Calculated properties

rev-vdW-DF2 gives SiH2F on the silicon-terminated IrSi(011) surface, Miller index referred to axes b < a < c (remark: some starts fell apart, so it may be short-lived) a d(Si_ads–Ir_surf), shortest of 2.33 Å, a d(H_ads–Ir_surf), shortest of 1.70 Å, a d_F–Si of the adsorbed species of 1.61 Å and a longest silicon-hydrogen bond length in the adsorbate of 1.85 Å.